Relaxed structures from a DFT study of these cases:
- an O vacancy with added H near the interface of SiO2 on the polar faces of GaN
- an O vacancy near the interface of SiO2 on the polar faces of GaN

They can include metastable forms and reference structures, such as a clean host or a free molecule. Learned potentials proposed many of the starting structures, and made any amorphous part.

A periodic cell (Ga79H7N75O72Si33, charge +2, net moment 1 μB), relaxed in HSE06:
266
Lattice="11.4786 0 0 -0.4415 11.4701 0 0.483 -0.349 25.1699" pbc="T T T"
N 8.533 7.145 0.478
N 9.467 4.198 0.728
N 6.3 4.899 0.718
N 3.273 5.801 0.712
N 0.196 6.568 0.697
N 5.571 8.06 0.712
N 4.6 11.122 0.669
N 1.929 0.459 0.751
N 10.343 1.192 0.848
N 1.07 3.497 0.81
N 2.423 8.835 0.836
N 10.768 9.587 0.818
N 7.248 1.941 0.886
N 7.761 10.351 0.861
N 4.158 2.716 0.96
Ga 8.077 5.417 1.35
Ga 10.311 7.76 1.296
Ga 6.789 0.135 1.409
Ga 3.733 0.888 1.409
Ga 2.831 4.02 1.418
Ga 11.213 4.795 1.362
Ga 5.062 6.256 1.365
Ga 1.931 7.047 1.414
Ga 7.34 8.529 1.393
Ga 4.216 9.354 1.367
Ga 1.072 10.118 1.379
Ga 0.602 1.716 1.452
Ga 9.03 2.435 1.451
Ga 5.921 3.192 1.518
Ga 9.495 10.903 1.487
N 2.817 3.994 3.349
N 11.2 4.75 3.306
N 8.104 5.497 3.284
N 5.04 6.273 3.302
N 1.939 7.043 3.339
N 10.298 7.785 3.26
N 7.267 8.537 3.317
N 4.175 9.322 3.313
N 1.062 10.094 3.314
N 6.797 0.134 3.353
N 3.708 0.895 3.353
N 0.625 1.691 3.37
N 9.002 2.446 3.381
N 5.912 3.204 3.422
N 9.465 10.859 3.403
Ga 1.939 0.399 4
Ga 10.339 1.179 4.03
Ga 7.236 1.916 4.022
Ga 4.125 2.694 4.012
Ga 1.049 3.485 3.99
Ga 9.436 4.241 3.982
Ga 6.35 5.002 4.004
Ga 3.275 5.772 3.985
Ga 0.159 6.529 3.965
Ga 8.566 7.262 3.989
Ga 5.486 8.046 3.982
Ga 2.399 8.833 3.978
Ga 10.781 9.558 3.978
Ga 7.687 10.333 3.996
Ga 4.595 11.099 4.01
N 1.923 0.391 5.934
N 7.213 1.923 5.946
N 1.032 3.466 5.917
N 9.414 4.246 5.917
N 6.342 5.005 5.935
N 3.273 5.766 5.915
N 0.16 6.523 5.91
N 8.547 7.273 5.928
N 5.472 8.046 5.929
N 2.386 8.835 5.922
N 10.781 9.559 5.915
N 7.675 10.327 5.936
N 10.326 1.168 5.965
N 4.114 2.699 5.951
N 4.582 11.099 5.95
Ga 1.945 7.04 6.534
Ga 6.796 0.135 6.586
Ga 3.682 0.901 6.573
Ga 0.627 1.682 6.588
Ga 8.978 2.454 6.552
Ga 5.894 3.219 6.572
Ga 2.783 3.997 6.569
Ga 11.185 4.729 6.558
Ga 8.091 5.503 6.616
Ga 5.025 6.269 6.606
Ga 10.308 7.794 6.573
Ga 7.231 8.55 6.601
Ga 4.152 9.312 6.6
Ga 1.049 10.087 6.602
Ga 9.452 10.826 6.566
N 6.795 0.135 8.529
N 3.665 0.899 8.512
N 0.633 1.669 8.537
N 8.951 2.45 8.472
N 5.871 3.227 8.509
N 2.74 4.011 8.5
N 11.166 4.711 8.492
N 1.953 7.042 8.455
N 10.292 7.794 8.511
N 9.463 10.811 8.505
N 8.059 5.498 8.57
N 5.017 6.267 8.553
N 7.227 8.552 8.553
N 4.155 9.308 8.563
N 1.042 10.089 8.567
Ga 10.295 1.171 9.034
Ga 0.185 6.516 9.03
Ga 7.191 1.944 9.136
Ga 4.072 2.727 9.061
Ga 4.572 11.13 9.126
Ga 1.931 0.391 9.242
Ga 1.002 3.461 9.206
Ga 9.398 4.213 9.154
Ga 3.242 5.769 9.195
Ga 8.54 7.274 9.213
Ga 5.487 8.019 9.228
Ga 2.36 8.793 9.165
Ga 10.771 9.54 9.225
Ga 7.702 10.338 9.179
Ga 6.287 4.982 9.263
N 10.255 1.181 10.909
N 3.996 2.758 10.936
N 0.234 6.515 10.896
N 7.139 1.949 11.076
N 9.37 4.196 11.093
N 3.244 5.764 11.112
N 2.395 8.799 11.114
N 7.759 10.363 11.119
N 4.548 11.15 11.091
N 0.913 3.432 11.222
N 8.527 7.255 11.179
N 5.496 8.042 11.243
N 10.799 9.479 11.243
N 1.942 0.396 11.303
N 6.221 4.957 11.275
Ga 4.152 9.346 11.482
Ga 11.114 4.842 11.635
Ga 6.811 0.153 11.691
Ga 3.764 1.044 11.722
Ga 0.457 1.577 11.694
Ga 8.932 2.402 11.678
Ga 5.731 3.115 11.703
Ga 10.358 7.594 11.685
Ga 9.552 10.899 11.69
Ga 2.736 3.997 11.789
Ga 8.028 5.443 11.784
Ga 1.911 6.993 11.8
Ga 7.289 8.605 11.87
Ga 1.093 10.018 11.927
Ga 4.912 6.269 12.003
O 10.61 6.045 13.088
O 10.918 0.284 13.208
O 4.888 2.02 13.163
H 2.768 3.93 13.315
H 1.698 6.893 13.311
O 8.888 1.928 13.426
O 6.163 11.209 13.408
O 8.158 5.308 13.579
O 7.438 8.882 13.665
O 1.347 9.647 13.679
O 4.695 6.42 13.835
Si 9.773 0.876 14.256
Si 9.58 5.558 14.262
Si 7.055 10.286 14.369
Si 4.919 2.383 14.761
O 3.495 10.539 14.833
O 8.442 11.079 14.762
O 5.977 3.623 14.876
O 10.107 4.205 14.945
Si 2.286 9.439 14.949
O 2.991 7.996 15.084
Si 3.817 6.611 15.178
O 3.448 2.803 15.273
O 2.748 5.379 15.333
O 9.569 6.753 15.354
O 10.493 1.626 15.492
O 5.406 1.127 15.638
O 6.046 10.142 15.647
O 0.916 3.401 15.656
Si 4.696 11.011 15.817
Si 10.825 3.15 15.923
Si 2.431 3.899 15.887
O 7.239 5.837 16.056
Si 6.688 4.295 16.166
O 1.449 9.681 16.315
Si 8.413 6.909 16.454
O 4.63 6.672 16.633
O 8.117 8.498 16.644
O 7.848 3.305 16.684
O 10.375 9.967 16.826
O 5.548 4.343 17.324
O 4.156 10.785 17.329
Si 0.332 9.511 17.426
Si 8.903 9.664 17.446
O 10.286 3.321 17.467
O 2.58 3.912 17.479
O 7.944 10.943 17.654
Si 5.11 5.787 17.922
O 8.933 6.462 17.92
Si 8.751 3.183 18.024
O 0.208 7.97 17.971
O 0.791 10.484 18.693
Si 4.752 -0.102 18.8
O 8.48 1.792 18.788
O 6.418 6.302 18.795
Si 7.873 0.316 18.942
Si 2.541 4.673 18.873
O 3.853 1.218 19.041
O 1.216 5.618 19.026
O 3.887 5.583 18.977
O 9.3 9.238 18.976
O 6.277 0.286 19.1
O 8.279 4.305 19.107
Si 7.979 5.896 19.094
Si 0.749 7.142 19.249
O 2.159 7.93 19.552
O 3.774 10.145 19.784
O 2.489 3.458 19.939
Si 3.063 1.986 20.229
Si 0.608 11.076 20.174
Si 9.26 10.093 20.345
O 8.002 11.084 20.303
Si 2.811 9.073 20.418
O 1.796 0.971 20.526
O 8.495 6.536 20.494
O 11.128 7.198 20.479
O 10.557 11.052 20.607
O 1.394 9.872 21.13
Si 9.676 7.361 21.221
O 9.282 8.918 21.44
O 4.088 2.207 21.453
O 3.126 8.499 21.9
O 5.244 0.089 22.456
Si 4.823 1.604 22.747
Si 1.8 9.07 22.655
O 9.686 6.85 22.792
O 0.832 7.998 23.294
O 6.023 2.462 23.446
O 4.896 4.8 23.394
O 2.405 5.599 23.427
O 5.244 8.832 23.527
O 1.043 0.929 23.603
O 9.865 2.34 23.594
O 11.201 4.722 23.607
O 6.982 6.454 23.626
O 2.184 10.273 23.64
O 8.575 4.701 23.75
O 9.737 10.599 23.756
O 7.612 -0.303 23.86
O 3.592 1.369 23.857
Ga 0.778 6.191 23.907
Si 8.621 6.422 23.921
O 7.835 8.6 23.892
Ga 5.418 10.64 23.855
Ga 6.488 4.189 23.979
Ga 10.779 0.835 24.065
Si 9.983 3.837 24.117
Si 3.833 5.741 24.101
Si 6.334 7.883 24.149
Si 2.393 0.335 24.177
Si 8.298 10.133 24.266
H 7.69 1.556 25.034
H 1.562 3.128 24.959
H 2.951 8.477 24.991
H 11.2 9.301 24.97
H 4.671 2.353 25.116

A periodic cell (Ga79H7N75O72Si33, charge +1), relaxed in HSE06:
266
Lattice="11.4786 0 0 -0.4415 11.4701 0 0.483 -0.349 25.1699" pbc="T T T"
N 8.501 7.255 0.501
N 9.44 4.241 0.691
N 6.282 4.918 0.747
N 0.175 6.588 0.703
N 4.618 11.119 0.677
N 1.937 0.467 0.78
N 1.061 3.512 0.82
N 3.266 5.799 0.763
N 5.464 8.028 0.789
N 10.765 9.619 0.835
N 7.757 10.382 0.849
N 10.351 1.23 0.88
N 7.244 1.958 0.882
N 2.4 8.849 0.856
N 4.157 2.734 0.973
Ga 11.178 4.809 1.33
Ga 8.052 5.475 1.261
Ga 10.283 7.794 1.289
Ga 6.798 0.153 1.4
Ga 3.754 0.902 1.397
Ga 9.022 2.486 1.426
Ga 2.824 4.031 1.422
Ga 1.917 7.046 1.411
Ga 7.246 8.573 1.356
Ga 4.192 9.373 1.406
Ga 1.06 10.135 1.401
Ga 0.61 1.735 1.469
Ga 5.926 3.218 1.52
Ga 5.047 6.222 1.454
Ga 9.486 10.934 1.491
N 11.188 4.764 3.296
N 8.095 5.526 3.255
N 10.287 7.808 3.264
N 7.233 8.565 3.307
N 4.152 9.343 3.35
N 1.05 10.11 3.336
N 6.789 0.152 3.357
N 3.706 0.911 3.356
N 0.623 1.706 3.39
N 8.992 2.471 3.374
N 5.906 3.215 3.435
N 2.805 4.004 3.362
N 5.024 6.275 3.376
N 1.925 7.056 3.35
N 9.452 10.879 3.412
Ga 1.938 0.415 4.002
Ga 10.326 1.203 4.019
Ga 7.232 1.931 4.013
Ga 4.119 2.709 4.009
Ga 1.034 3.505 3.986
Ga 9.417 4.272 3.955
Ga 6.361 5.011 4.004
Ga 3.253 5.779 4
Ga 0.141 6.545 3.952
Ga 8.542 7.285 3.959
Ga 5.471 8.063 3.991
Ga 2.38 8.844 3.989
Ga 10.766 9.575 3.977
Ga 7.672 10.345 3.988
Ga 4.589 11.119 4.014
N 1.918 0.403 5.942
N 7.207 1.933 5.947
N 1.022 3.479 5.92
N 9.403 4.261 5.907
N 6.339 5.013 5.944
N 3.258 5.775 5.933
N 0.147 6.536 5.909
N 8.534 7.289 5.917
N 5.461 8.06 5.944
N 2.374 8.845 5.937
N 10.77 9.573 5.921
N 7.665 10.339 5.938
N 10.317 1.182 5.964
N 4.106 2.711 5.957
N 4.575 11.113 5.962
Ga 8.971 2.47 6.54
Ga 11.173 4.742 6.545
Ga 1.93 7.05 6.534
Ga 6.791 0.148 6.582
Ga 3.676 0.914 6.573
Ga 0.617 1.695 6.579
Ga 5.888 3.229 6.566
Ga 2.773 4.005 6.568
Ga 8.086 5.518 6.605
Ga 5.017 6.278 6.599
Ga 10.294 7.806 6.56
Ga 7.223 8.562 6.595
Ga 4.142 9.325 6.6
Ga 1.038 10.099 6.599
Ga 9.441 10.841 6.557
N 6.789 0.143 8.531
N 3.659 0.907 8.517
N 0.626 1.677 8.534
N 8.945 2.459 8.467
N 5.866 3.233 8.51
N 2.734 4.016 8.503
N 11.159 4.719 8.486
N 1.945 7.05 8.459
N 10.283 7.802 8.507
N 9.455 10.821 8.503
N 8.054 5.508 8.567
N 5.01 6.274 8.554
N 7.221 8.56 8.555
N 4.147 9.316 8.57
N 1.034 10.097 8.569
Ga 10.288 1.18 9.025
Ga 0.175 6.524 9.02
Ga 7.187 1.951 9.13
Ga 4.067 2.735 9.058
Ga 9.392 4.221 9.143
Ga 4.567 11.138 9.122
Ga 1.925 0.399 9.234
Ga 0.995 3.469 9.194
Ga 3.235 5.776 9.189
Ga 8.533 7.281 9.207
Ga 5.481 8.025 9.221
Ga 2.351 8.8 9.161
Ga 10.763 9.549 9.215
Ga 7.696 10.346 9.174
Ga 6.283 4.989 9.252
N 10.251 1.185 10.904
N 3.993 2.762 10.936
N 0.228 6.519 10.888
N 7.137 1.952 11.076
N 9.367 4.197 11.082
N 3.239 5.768 11.109
N 2.388 8.802 11.113
N 7.754 10.366 11.118
N 4.545 11.153 11.092
N 0.91 3.436 11.214
N 8.523 7.257 11.179
N 5.491 8.044 11.242
N 10.795 9.483 11.239
N 1.938 0.399 11.302
N 6.219 4.959 11.27
Ga 4.146 9.347 11.471
Ga 11.111 4.843 11.621
Ga 6.806 0.156 11.688
Ga 3.76 1.046 11.716
Ga 0.456 1.583 11.679
Ga 8.93 2.406 11.673
Ga 5.728 3.117 11.696
Ga 10.354 7.599 11.672
Ga 9.548 10.902 11.681
Ga 2.731 4.001 11.784
Ga 8.026 5.442 11.775
Ga 1.905 6.996 11.793
Ga 7.284 8.608 11.865
Ga 1.089 10.021 11.924
Ga 4.909 6.268 11.993
O 10.618 6.028 13.081
O 10.917 0.278 13.201
O 4.884 2.008 13.158
H 2.757 3.932 13.312
H 1.691 6.889 13.304
O 8.895 1.932 13.424
O 6.168 11.218 13.41
O 8.169 5.276 13.567
O 7.431 8.883 13.661
O 1.35 9.646 13.677
O 4.701 6.386 13.83
Si 9.777 0.873 14.25
Si 9.588 5.541 14.251
Si 7.056 10.288 14.367
Si 4.92 2.368 14.754
O 3.499 10.526 14.834
O 8.445 11.077 14.757
O 5.986 3.601 14.863
Si 2.293 9.422 14.94
O 10.117 4.201 14.957
O 3.006 7.98 15.053
Si 3.825 6.593 15.171
O 3.449 2.793 15.263
O 2.752 5.367 15.348
O 9.568 6.752 15.324
O 10.503 1.618 15.485
O 5.399 1.116 15.641
O 6.051 10.139 15.647
O 0.923 3.393 15.676
Si 4.695 10.999 15.824
Si 10.83 3.139 15.931
Si 2.441 3.884 15.9
O 7.246 5.82 16.028
Si 6.699 4.278 16.15
O 1.466 9.635 16.313
Si 8.418 6.892 16.432
O 4.642 6.666 16.621
O 8.121 8.48 16.632
O 7.856 3.286 16.674
O 10.401 9.917 16.81
O 5.557 4.333 17.304
O 4.154 10.762 17.332
Si 0.355 9.471 17.432
Si 8.925 9.637 17.433
O 10.286 3.297 17.472
O 2.611 3.875 17.489
O 7.981 10.929 17.637
Si 5.129 5.778 17.906
O 8.952 6.425 17.883
Si 8.749 3.161 18.024
O 0.245 7.937 17.994
O 0.819 10.463 18.678
Si 4.767 -0.143 18.812
O 8.472 1.769 18.783
O 6.439 6.3 18.761
Si 7.895 0.279 18.937
Si 2.582 4.64 18.884
O 1.255 5.579 19.026
O 3.917 5.568 18.968
O 9.321 9.208 18.955
O 6.301 0.225 19.085
O 3.892 1.191 19.058
O 8.276 4.29 19.095
Si 7.998 5.886 19.073
Si 0.778 7.098 19.274
O 2.181 7.89 19.596
O 3.781 10.106 19.789
O 2.562 3.435 19.959
Si 0.627 11.065 20.157
Si 3.112 1.952 20.259
Si 9.297 10.064 20.327
O 8.024 11.038 20.288
O 8.508 6.55 20.449
O 1.82 0.955 20.513
O 11.151 7.111 20.488
Si 2.814 9.053 20.455
O 10.569 11.061 20.555
O 1.387 9.86 21.124
Si 9.698 7.309 21.231
O 9.388 8.892 21.41
O 4.123 2.134 21.491
O 3.107 8.507 21.948
O 5.279 0.001 22.456
Si 1.751 9.059 22.673
Si 4.895 1.522 22.774
O 9.62 6.772 22.777
O 0.764 7.983 23.266
O 6.1 2.35 23.462
O 4.895 4.588 23.509
O 2.526 5.825 23.509
O 5.312 8.815 23.547
O 1.123 1.033 23.638
O 9.94 2.35 23.561
O 11.178 4.741 23.592
O 8.434 4.49 23.659
O 6.958 6.564 23.698
O 2.098 10.259 23.667
O 8.232 8.646 23.803
O 9.853 10.69 23.788
O 7.248 11.136 23.807
O 3.677 1.287 23.896
Ga 6.618 4.119 23.935
Ga 0.793 6.169 23.909
Si 8.512 7.065 23.933
Ga 5.516 10.578 23.857
Si 9.889 3.875 24.039
Ga 10.857 0.916 24.091
Si 2.42 0.334 24.206
Si 3.981 5.725 24.154
Si 5.614 7.417 24.214
Si 8.415 10.165 24.248
H 7.672 1.583 25.029
H 1.551 3.113 24.97
H 2.908 8.523 25.012
H 11.201 9.35 24.988
H 4.685 2.393 25.127

A periodic cell (Ga79H7N75O72Si33, charge +1), relaxed in HSE06:
266
Lattice="11.4786 0 0 -0.4415 11.4701 0 0.483 -0.349 25.1699" pbc="T T T"
N 2.333 8.853 0.416
N 8.51 7.112 0.481
N 5.555 8.057 0.649
N 4.583 11.134 0.609
N 9.424 4.164 0.746
N 6.282 4.887 0.722
N 3.272 5.795 0.678
N 0.162 6.473 0.731
N 1.893 0.474 0.825
N 1.042 3.481 0.844
N 10.728 9.556 0.812
N 10.321 1.181 0.88
N 7.213 1.929 0.902
N 7.747 10.353 0.872
N 4.126 2.732 0.954
Ga 4.115 9.341 1.17
Ga 5.047 6.257 1.322
Ga 1.911 7.089 1.281
Ga 10.3 7.721 1.253
Ga 1.055 10.096 1.306
Ga 6.757 0.115 1.398
Ga 3.71 0.896 1.37
Ga 2.798 4.034 1.412
Ga 11.175 4.744 1.407
Ga 8.051 5.399 1.361
Ga 7.319 8.526 1.377
Ga 0.574 1.714 1.485
Ga 8.994 2.405 1.469
Ga 5.89 3.185 1.521
Ga 9.486 10.888 1.497
N 1.923 7.055 3.246
N 10.274 7.771 3.236
N 4.124 9.312 3.183
N 6.77 0.122 3.344
N 3.692 0.896 3.329
N 2.792 3.995 3.344
N 11.169 4.727 3.339
N 8.081 5.486 3.291
N 5.02 6.271 3.268
N 7.242 8.529 3.298
N 1.045 10.074 3.263
N 0.598 1.686 3.401
N 8.972 2.433 3.399
N 5.888 3.2 3.424
N 9.446 10.848 3.412
Ga 3.248 5.784 3.937
Ga 0.148 6.529 3.918
Ga 5.443 8.056 3.917
Ga 2.379 8.826 3.922
Ga 10.769 9.54 3.947
Ga 1.923 0.381 3.964
Ga 10.315 1.169 4.037
Ga 7.203 1.903 4.018
Ga 4.099 2.689 3.998
Ga 1.032 3.477 3.998
Ga 9.405 4.228 3.993
Ga 6.321 5.003 3.991
Ga 8.546 7.257 3.971
Ga 7.664 10.324 3.981
Ga 4.559 11.076 3.953
N 1.908 0.383 5.909
N 7.189 1.918 5.943
N 4.094 2.697 5.939
N 1.019 3.463 5.921
N 9.39 4.242 5.925
N 6.319 5.006 5.924
N 3.252 5.768 5.878
N 0.147 6.523 5.877
N 8.529 7.273 5.912
N 5.447 8.052 5.881
N 2.371 8.832 5.878
N 10.767 9.555 5.893
N 7.655 10.325 5.923
N 4.561 11.089 5.91
N 10.305 1.163 5.971
Ga 3.666 0.894 6.548
Ga 8.955 2.448 6.548
Ga 11.17 4.732 6.539
Ga 1.928 7.042 6.502
Ga 10.294 7.792 6.549
Ga 6.77 0.128 6.567
Ga 0.614 1.675 6.572
Ga 5.871 3.219 6.559
Ga 2.77 4 6.554
Ga 8.069 5.506 6.604
Ga 5.001 6.277 6.575
Ga 7.206 8.548 6.573
Ga 4.131 9.312 6.569
Ga 1.035 10.081 6.572
Ga 9.435 10.817 6.551
N 1.941 7.045 8.425
N 6.777 0.137 8.516
N 3.655 0.901 8.494
N 0.621 1.669 8.521
N 8.934 2.452 8.467
N 5.856 3.23 8.498
N 2.731 4.012 8.489
N 11.154 4.714 8.475
N 5.002 6.273 8.529
N 10.278 7.796 8.492
N 7.211 8.556 8.529
N 4.141 9.313 8.536
N 1.03 10.091 8.542
N 9.449 10.808 8.492
N 8.043 5.506 8.558
Ga 10.283 1.171 9.017
Ga 0.173 6.519 9.007
Ga 7.174 1.947 9.129
Ga 4.061 2.727 9.057
Ga 9.385 4.22 9.135
Ga 2.348 8.795 9.137
Ga 4.557 11.132 9.118
Ga 1.921 0.394 9.225
Ga 0.989 3.461 9.19
Ga 6.273 4.985 9.245
Ga 3.228 5.773 9.175
Ga 8.524 7.283 9.2
Ga 5.474 8.026 9.205
Ga 10.762 9.542 9.21
Ga 7.686 10.34 9.165
N 10.242 1.186 10.889
N 3.993 2.759 10.936
N 0.228 6.521 10.871
N 7.129 1.958 11.071
N 9.362 4.209 11.071
N 3.234 5.769 11.094
N 2.383 8.803 11.081
N 7.749 10.371 11.108
N 4.54 11.153 11.093
N 0.902 3.433 11.207
N 8.516 7.274 11.171
N 5.491 8.055 11.216
N 10.797 9.488 11.239
N 1.937 0.408 11.277
N 6.218 4.96 11.254
Ga 4.137 9.345 11.465
Ga 11.107 4.848 11.614
Ga 6.805 0.161 11.689
Ga 3.755 1.05 11.729
Ga 0.442 1.575 11.695
Ga 8.927 2.415 11.658
Ga 5.723 3.12 11.718
Ga 10.353 7.598 11.671
Ga 9.546 10.91 11.676
Ga 2.724 4.001 11.78
Ga 8.023 5.454 11.77
Ga 1.902 7.003 11.779
Ga 7.276 8.623 11.879
Ga 1.101 10.033 11.909
Ga 4.914 6.276 11.964
O 10.617 6.056 13.063
O 10.947 0.328 13.18
O 4.873 2.055 13.197
H 2.743 3.936 13.308
H 1.684 6.94 13.291
O 6.627 -0.168 13.424
O 8.933 1.988 13.416
O 8.171 5.33 13.561
O 7.398 8.949 13.669
O 1.464 9.755 13.651
O 4.756 6.434 13.784
Si 9.81 0.928 14.244
Si 9.589 5.59 14.252
Si 7.058 10.363 14.388
O 8.477 11.128 14.736
Si 4.932 2.421 14.804
O 6.022 3.639 14.892
O 10.117 4.253 14.962
O 3.088 8.064 14.986
Si 2.347 9.497 14.955
O 3.528 10.62 14.961
Si 3.891 6.671 15.128
O 3.476 2.895 15.319
O 2.797 5.465 15.29
O 9.596 6.819 15.306
O 10.556 1.68 15.462
O 5.4 1.19 15.726
O 0.95 3.493 15.669
O 6.086 10.242 15.692
Si 10.863 3.203 15.929
Si 2.461 4.011 15.905
Si 4.72 11.072 15.964
O 7.338 5.83 16.055
Si 6.741 4.306 16.184
O 1.462 9.639 16.288
O 4.747 6.753 16.546
Si 8.483 6.933 16.459
O 7.87 3.291 16.717
O 8.138 8.506 16.682
O 10.418 9.895 16.852
O 5.593 4.425 17.326
O 10.319 3.344 17.468
O 2.589 4.117 17.489
Si 0.415 9.61 17.483
Si 8.953 9.651 17.5
O 4.228 10.802 17.482
O 8.024 10.959 17.702
Si 5.223 5.913 17.869
O 9.065 6.471 17.897
Si 8.794 3.198 18.049
O 0.447 8.159 18.227
O 0.812 10.782 18.547
O 6.55 6.402 18.721
O 8.543 1.815 18.829
Si 2.677 4.866 18.893
O 4.005 5.801 18.922
Si 4.83 -0.169 19.007
Si 7.948 0.328 18.999
O 9.33 9.215 19.026
O 8.334 4.349 19.108
Si 8.087 5.953 19.079
O 6.36 0.309 19.177
O 1.381 5.799 19.166
O 3.914 1.152 19.25
Si 0.92 7.307 19.519
O 2.792 3.648 19.93
O 3.98 10.062 20.003
Si 1.128 -0.158 20.074
O 2.215 8.05 20.131
Si 3.052 2.098 20.249
O 1.587 1.377 20.302
Si 9.361 10.119 20.373
O 8.088 11.101 20.352
O 8.557 6.59 20.491
O 10.639 11.089 20.541
O 11.174 7.206 20.606
Si 2.809 9.347 20.88
O 1.626 10.433 21.045
Si 9.721 7.399 21.274
O 9.352 8.961 21.495
O 3.917 2.226 21.613
O 5.343 0.121 22.367
O 3.17 8.824 22.386
Si 4.777 1.558 22.772
O 9.7 6.829 22.825
O 4.977 4.88 23.375
O 5.943 2.438 23.514
O 5.383 8.886 23.486
O 9.731 2.261 23.646
O 11.091 4.612 23.564
O 2.318 4.957 23.587
O 7.016 6.494 23.588
O 1.086 7.662 23.55
O 1.059 1.135 23.715
O 8.51 4.654 23.754
H 3.806 7 23.801
Si 2.29 8.691 23.754
O 1.718 10.214 23.847
O 9.8 10.605 23.798
Ga 5.488 10.696 23.793
O 7.68 -0.26 23.863
O 3.649 1.124 23.922
Ga 0.813 5.906 23.949
Si 8.631 6.377 23.921
O 7.934 8.63 23.9
Ga 6.488 4.149 23.988
Ga 10.796 0.848 24.083
Si 9.898 3.76 24.138
Si 3.717 5.543 24.053
Si 6.446 7.932 24.117
Si 2.302 0.297 24.24
Si 8.349 10.163 24.279
H 7.679 1.544 25.049
H 1.529 3.108 24.992
H 11.152 9.306 24.966
H 4.679 2.374 25.111
